Calculated properties

At the HSE06 (partly with r2SCAN force constants) + T-matrix and Boltzmann transport level, Si on Zn's site in ZnInGaO4 (R3m) (ordered model, charge +2, no free-carrier scattering, 1e20 defects/cm³, 300 K, relaxation-time approximation) (remark: the same calculation in r2SCAN missed its lab check on dopants that give free carriers; the defect's scattering is probably a little low; the real, disordered material conducts heat much less well) shows a phonon mean free path ℓ at which the normalised accumulated κ is 50% of 200 nm.